Relaxed structures from a DFT study of an O vacancy near the interface of amorphous ZrO2 on amorphous Al2O3

They can include metastable forms and reference structures, such as a clean host or a free molecule. Learned potentials proposed many of the starting structures, and made any amorphous part.

A reaction's end (Al52H2O157Zr40, charge +2), relaxed in HSE06:
251
Lattice="11 0 0 0 11 0 0 0 23.5601" pbc="T T T"
O 0.706 4.485 0.228
Zr 10.98 6.518 0.22
Zr 4.62 2.103 0.4
O 7.177 7.271 0.406
Zr 1.022 9.461 0.434
Al 3.107 7.086 0.498
O 2.288 0.077 0.635
O 9.576 3.087 0.586
Zr 8.124 1.751 0.797
O 3.681 5.388 0.755
O 8.827 10.887 0.907
Zr 8.027 8.939 1.015
O 10.063 8.252 1.065
Zr 4.462 9.951 1.215
O 1.581 7.556 1.424
O 7.363 4.99 1.586
O 0.848 1.926 1.681
O 4.353 7.716 1.683
O 6.362 9.887 1.766
O 4.38 0.949 2.008
O 4.984 3.551 2.002
Zr 5.301 5.675 2.049
O 10.157 5.802 2.114
Zr 0.013 3.777 2.212
O 0.622 9.883 2.379
O 7.001 1.48 2.537
Zr 2.025 0.569 2.796
O 3.227 9.806 2.848
O 1.596 4.335 3.138
Zr 10.591 8.13 3.08
O 8.474 9.008 3.09
Zr 8.305 5.335 3.364
O 6.648 6.679 3.389
O 3.924 6.072 3.541
Zr 2.994 7.893 3.509
Zr 5.203 2.289 3.571
O 9.495 3.615 3.606
Zr 7.348 10.728 3.654
O 1.177 7.199 4.017
O 9.08 0.742 4.117
O 3.292 1.536 4.109
O 6.937 3.885 4.164
O 9.351 6.969 4.363
O 0.963 0.747 4.486
O 5.945 9.45 4.479
O 4.449 3.773 4.728
Zr 2.715 4.833 4.693
Zr 7.443 7.9 4.885
Zr 8.359 2.49 4.978
O 10.778 8.994 4.992
O 6.531 1.331 5.055
O 3.43 8.234 5.422
Zr 10.363 10.876 5.503
O 8.322 9.795 5.57
O 1.786 3.321 5.695
O 7.516 5.954 5.682
Zr 2.352 1.361 5.99
Zr 5.876 4.665 5.985
Zr 10.942 7.147 6.027
O 1.626 5.88 6.122
O 4.17 0.39 6.323
O 9.968 1.92 6.265
O 10.23 5.2 6.308
Zr 4.807 9.43 6.265
O 4.167 5.762 6.484
O 7.716 3.472 6.648
O 6.545 8.296 6.686
O 1.286 10.855 6.766
O 4.902 3.219 7.212
Zr 0.749 4.134 7.25
O 1.111 8.084 7.411
Zr 5.731 1.397 7.546
Zr 8.514 5.272 7.508
O 9.9 10.448 7.536
Zr 2.915 6.914 7.578
O 9.353 7.35 7.608
Zr 7.83 9.709 7.574
O 7.757 0.814 7.707
O 1.563 2.306 7.939
O 6.455 5.272 7.953
O 3.791 8.724 8.038
O 5.834 10.323 7.96
Zr 9.539 1.621 8.259
O 10.01 3.74 8.399
Zr 0.723 9.872 8.431
O 1.592 5.486 8.507
O 4.022 1.01 8.911
Zr 5.108 4.259 9.018
O 6.18 2.454 9.251
O 4.105 6.085 9.435
O 10.952 0.706 9.504
O 8.615 5.61 9.526
O 8.385 9.305 9.483
Zr 4.312 10.055 9.594
Zr 2.273 1.797 9.778
O 3.234 3.646 9.758
O 2.181 10.44 9.791
Zr 9.454 7.47 9.888
O 0.061 8.715 10.012
O 8.951 2.215 10.113
O 5.778 8.544 10.206
O 2.288 7.421 10.336
Zr 2.165 5.366 10.45
O 0.825 3.792 10.619
Zr 9.603 4.102 10.606
O 5.839 10.997 10.701
Zr 5.611 1.936 11.116
O 5.596 4.088 11.061
O 10.609 6.112 11.083
Zr 4.473 7.3 11.083
Zr 7.3 9.661 11.18
Zr 10.179 0.9 11.444
O 3.707 1.603 11.459
Zr 1.548 8.984 11.528
O 3.657 9.153 11.459
O 8.442 7.881 11.566
O 1.282 1.491 11.713
O 8.227 0.381 11.926
O 8.251 4.516 12.126
O 10.176 2.785 12.233
O 3.258 5.935 12.197
O 6.162 6.6 12.204
Al 0.873 3.235 12.332
Al 6.53 4.871 12.267
O 10.941 10.147 12.27
Al 10.762 6.333 12.844
Al 2.708 1.275 12.895
O 6.472 2.152 12.928
O 1.128 7.507 13.005
Al 7.557 7.383 13.085
O 0.658 4.835 13.208
O 6.991 9.134 13.151
O 2.096 10.517 13.384
Al 8.123 1.393 13.502
O 2.209 2.958 13.496
O 9.097 6.377 13.68
O 9.831 0.816 13.822
Al 2.714 6.652 13.75
O 4.196 0.716 13.883
O 6.634 4.678 14.033
Al 0.295 10.723 14.018
Al 8.417 4.615 14.121
O 3.559 8.232 14.117
Al 5.63 1.569 14.384
O 8.67 2.886 14.442
Al 3.546 10.049 14.383
O 7.029 0.497 14.69
O 4.386 5.902 14.674
Al 1.526 4.152 14.787
Al 6.886 9.722 14.81
O 6.749 7.385 14.903
O 0.873 1.249 15.016
Al 10.238 2.183 15.072
Al 4.896 7.558 15.145
O 1.959 5.891 15.207
Al 5.414 4.651 15.283
O 5.194 9.537 15.421
O 10.777 9.728 15.394
O 5.255 2.857 15.54
O 10.867 3.9 15.53
O 8.219 9.219 15.848
O 8.448 5.264 15.965
O 3.038 10.765 15.971
Al 2.238 1.42 16.085
O 2.437 3.255 16.074
Al 8.175 7.349 16.058
O 9.944 7.154 16.351
O 9.648 1.246 16.461
Al 9.351 10.448 16.55
Al 10.293 5.302 16.601
Al 0.039 8.494 16.627
O 4.179 7.423 16.824
H 1.643 8.127 16.817
Al 2.414 6.356 16.893
O 5.848 4.946 17.036
Al 4.487 10.318 17.007
Al 5.538 2.445 17.29
O 5.337 0.758 17.384
O 7.279 2.917 17.514
Al 7.622 4.748 17.48
O 0.768 5.87 17.529
O 7.317 7.163 17.645
H 2.174 9.957 17.561
Al 8.523 1.695 17.698
O 8.034 0.016 17.794
O 2.442 1.609 17.796
O 10.408 9.707 17.847
Al 2.542 3.46 17.871
O 3.198 5.201 17.976
Al 5.553 7.601 17.979
O 9.69 4.518 18.131
O 5.479 9.347 18.172
O 2.779 10.054 18.308
O 4.376 3.157 18.467
Al 4.86 4.943 18.592
Al 6.874 10.249 18.833
O 1.148 3.688 18.997
Al 0.197 5.231 19.151
O 7.663 5.164 19.234
Al 2.509 0.848 19.34
O 9.188 2.06 19.252
O 5.242 6.551 19.319
Al 8.089 7.002 19.398
Al 10.64 10.453 19.474
O 7.707 8.874 19.587
O 0.743 0.806 19.661
Al 8.854 3.834 19.715
O 9.84 6.895 19.675
Al 2.469 9.381 19.921
O 0.743 9.154 20.036
O 6.618 0.386 20.231
O 1.186 6.259 20.28
O 2.574 2.209 20.415
Al 0.756 2.567 20.371
O 5.272 4.371 20.38
O 3.493 10.751 20.507
Al 8.236 1.261 20.626
O 3.094 7.968 20.566
O 9.41 10.811 20.648
Al 3.893 3.257 20.672
O 10.338 4.049 20.74
Al 0.096 7.61 20.662
O 7.718 3.003 20.826
Al 5.85 5.957 21.059
O 7.276 7.005 21.061
Al 2.713 6.259 21.194
Al 7.275 8.738 21.29
Al 5.125 0.214 21.354
O 2.956 4.51 21.514
O 5.617 9.355 21.519
O 4.968 2.155 21.576
Al 6.372 3.341 21.804
Al 4.243 8.372 21.829
O 4.489 6.665 21.992
O 0.448 2.408 22.17
O 8.426 1.198 22.395
O 6.544 4.97 22.441
O 0.12 8.031 22.386
O 8.332 9.312 22.529
Al 9.4 10.743 22.514
Al 10.339 3.797 22.631
O 1.978 6.343 22.835
O 9.424 5.45 22.932
O 0.102 10.938 23.006
O 4.898 0.189 23.151
Al 2.478 4.503 23.266
O 3.255 8.785 23.253
Al 1.242 1.478 23.509
O 6.516 2.614 23.47
O 2.77 2.722 23.509
Al 7.735 5.675 23.514

A reaction's end (Al52H2O157Zr40, charge +2), relaxed in HSE06:
251
Lattice="11 0 0 0 11 0 0 0 23.5601" pbc="T T T"
O 0.72 4.492 0.243
Al 3.276 7.146 0.187
Zr 0.03 6.537 0.292
Zr 4.641 2.189 0.438
O 7.162 7.306 0.416
Zr 1.109 9.472 0.389
O 2.334 0.133 0.636
O 9.606 3.073 0.603
O 3.751 5.416 0.619
Zr 8.138 1.758 0.823
O 8.847 10.887 0.914
Zr 8.047 8.957 1.033
O 10.069 8.246 1.118
Zr 4.509 9.971 1.14
O 1.688 7.571 1.347
O 4.402 7.764 1.506
O 7.387 5.028 1.601
O 0.883 1.939 1.707
O 6.388 9.909 1.798
O 4.383 1.014 2.024
O 4.994 3.612 2.024
Zr 5.315 5.741 1.97
O 10.186 5.783 2.149
Zr 0.035 3.783 2.242
O 0.72 9.862 2.397
O 7.023 1.508 2.575
Zr 2.085 0.575 2.795
O 3.312 9.829 2.785
Zr 10.588 8.203 3.114
O 8.49 9.041 3.119
O 1.619 4.342 3.162
Zr 2.949 7.906 3.341
Zr 8.319 5.35 3.373
O 3.911 6.115 3.439
O 6.657 6.7 3.398
Zr 5.216 2.326 3.581
O 9.506 3.618 3.627
Zr 7.348 10.745 3.672
O 1.159 7.205 3.982
O 3.323 1.554 4.142
O 9.089 0.753 4.155
O 6.96 3.897 4.191
O 9.357 6.993 4.387
O 0.992 0.745 4.499
O 5.966 9.481 4.494
O 4.466 3.832 4.72
Zr 2.745 4.895 4.687
Zr 7.443 7.911 4.894
Zr 8.367 2.506 4.999
O 10.795 9.018 5.038
O 6.525 1.357 5.095
O 3.421 8.292 5.282
Zr 10.38 10.9 5.533
O 8.333 9.795 5.605
O 1.837 3.357 5.714
O 7.526 5.968 5.707
Zr 2.355 1.378 5.994
Zr 5.892 4.682 5.991
Zr 10.944 7.149 6.028
O 1.626 5.901 6.13
Zr 4.769 9.415 6.219
O 4.155 0.386 6.348
O 9.99 1.942 6.298
O 10.229 5.197 6.324
O 4.171 5.805 6.467
O 7.729 3.486 6.674
O 6.524 8.3 6.687
O 1.279 10.876 6.803
O 4.909 3.227 7.208
Zr 0.751 4.133 7.245
O 1.111 8.083 7.429
Zr 5.731 1.392 7.533
Zr 8.517 5.279 7.529
Zr 2.906 6.898 7.594
O 9.365 7.337 7.647
Zr 7.809 9.708 7.587
O 9.895 10.46 7.574
O 7.756 0.817 7.721
O 1.55 2.314 7.958
O 6.453 5.284 7.969
O 3.773 8.711 8.017
O 5.822 10.324 7.969
Zr 9.542 1.617 8.282
O 10.019 3.741 8.44
Zr 0.715 9.863 8.438
O 1.572 5.488 8.524
O 4.019 1.011 8.95
Zr 5.11 4.253 9.019
O 6.172 2.446 9.256
O 10.962 0.712 9.542
O 4.088 6.083 9.452
O 8.364 9.272 9.507
O 8.61 5.598 9.559
Zr 4.308 10.044 9.574
O 3.234 3.633 9.733
Zr 2.246 1.783 9.796
O 2.172 10.429 9.801
Zr 9.454 7.458 9.911
O 0.062 8.699 10.042
O 8.955 2.199 10.146
O 5.755 8.516 10.229
O 2.285 7.4 10.419
Zr 2.185 5.323 10.452
Zr 9.609 4.087 10.614
O 0.855 3.756 10.669
O 5.824 10.973 10.725
Zr 5.57 1.913 11.107
O 5.563 4.069 11.064
O 10.597 6.066 11.129
Zr 4.428 7.313 11.123
Zr 7.282 9.63 11.203
Zr 10.177 0.889 11.478
O 3.664 1.637 11.484
O 3.644 9.179 11.457
O 8.441 7.85 11.603
Zr 1.542 8.987 11.551
O 1.262 1.461 11.771
O 8.223 0.347 11.941
O 8.202 4.499 12.139
O 3.251 5.855 12.215
O 6.132 6.594 12.244
O 10.172 2.795 12.267
Al 6.478 4.866 12.261
O 10.924 10.119 12.314
Al 0.881 3.21 12.389
Al 2.7 1.229 12.932
O 6.451 2.112 12.927
Al 10.767 6.281 12.881
Al 7.553 7.357 13.109
O 1.122 7.46 13.053
O 6.998 9.108 13.191
O 0.696 4.81 13.289
O 2.078 10.476 13.431
Al 8.093 1.359 13.504
O 2.187 2.896 13.59
O 9.1 6.306 13.739
O 4.22 0.643 13.828
O 9.81 0.795 13.838
Al 2.697 6.568 13.765
Al 8.358 4.549 14.044
O 6.568 4.628 14.034
O 3.606 8.165 14.03
Al 0.267 10.69 14.072
Al 5.602 1.53 14.383
O 8.639 2.856 14.449
Al 3.584 10.014 14.397
O 7.018 0.49 14.726
O 4.307 5.875 14.707
Al 6.862 9.726 14.842
Al 1.512 4.083 14.881
O 6.78 7.283 14.901
H 1.317 8.242 14.909
O 0.808 1.194 15.116
Al 10.192 2.128 15.1
Al 4.955 7.558 15.074
Al 5.319 4.586 15.25
O 1.919 5.849 15.345
H 1.765 8.502 15.45
O 5.181 9.469 15.388
O 5.161 2.811 15.535
O 10.703 9.697 15.457
O 10.819 3.869 15.565
O 8.191 9.163 15.875
O 8.36 5.18 16.023
O 3.027 10.743 15.951
Al 8.192 7.326 16.074
Al 2.146 1.295 16.241
O 2.34 3.16 16.205
O 10.017 7.041 16.41
O 9.554 1.232 16.484
Al 10.093 5.199 16.532
Al 9.308 10.418 16.587
Al 0.068 8.466 16.72
Al 2.715 6.478 16.829
O 4.277 7.408 16.784
O 5.653 4.932 17.023
Al 4.279 10.308 17.202
Al 5.407 2.414 17.306
O 5.218 0.745 17.445
Al 7.361 4.738 17.428
O 7.153 2.906 17.475
O 1.544 7.714 17.508
O 7.309 7.109 17.642
Al 8.391 1.668 17.694
O 7.969 10.983 17.811
O 10.344 9.69 17.873
O 2.416 1.494 17.953
Al 2.494 3.329 17.987
O 3.013 5.21 18.006
Al 5.597 7.63 17.989
O 10.123 4.711 18.18
O 5.506 9.345 18.158
O 2.901 10.003 18.401
O 4.302 3.189 18.531
Al 4.717 4.981 18.64
Al 6.851 10.226 18.901
Al 2.065 8.605 18.982
O 7.756 5.1 19.09
O 9.088 2.134 19.214
O 1.226 3.599 19.25
O 5.205 6.568 19.294
Al 8.033 6.969 19.435
Al 2.64 0.458 19.474
Al 10.638 10.39 19.511
Al 0.145 5.004 19.57
O 7.643 8.831 19.645
O 0.826 0.641 19.783
Al 8.789 3.831 19.779
O 9.708 6.9 19.858
O 0.638 9.005 19.935
O 6.645 0.426 20.249
O 1.112 6.274 20.267
O 3.012 7.91 20.252
O 5.252 4.446 20.398
O 2.756 1.966 20.483
Al 1.015 2.282 20.462
O 9.41 10.857 20.648
Al 8.227 1.287 20.657
Al 3.925 3.217 20.676
O 10.178 4.173 20.843
Al 10.986 7.602 20.753
O 3.717 10.606 20.766
O 7.702 3.045 20.914
Al 2.688 6.323 21.131
O 7.191 6.928 21.067
Al 5.665 6.057 21.176
O 2.94 4.523 21.426
Al 7.243 8.664 21.374
Al 3.95 8.867 21.444
Al 5.252 0.244 21.454
O 5.657 9.347 21.649
O 5.033 2.232 21.658
Al 6.374 3.425 21.898
O 4.308 6.929 21.977
O 0.475 2.445 22.158
O 8.411 1.189 22.42
O 0.131 8.067 22.444
O 8.387 9.279 22.532
Al 9.415 10.745 22.531
O 6.395 5.058 22.552
Al 10.337 3.83 22.675
O 1.94 6.329 22.766
O 9.422 5.487 23.003
O 0.122 10.972 23.024
O 3.132 8.917 23.11
O 5.069 0.293 23.238
Al 2.482 4.535 23.211
Al 1.268 1.504 23.534
O 6.571 2.702 23.548
O 2.78 2.763 23.49
Al 7.729 5.718 23.527
